We ran r2SCAN+rVV10 on bismuth trioxide (space group #167) (lattice fixed to that of Cr2O3) and found that its density of states N(E) averaged over approximately E_F ± 0.2 eV is 0.068 states/eV per atom.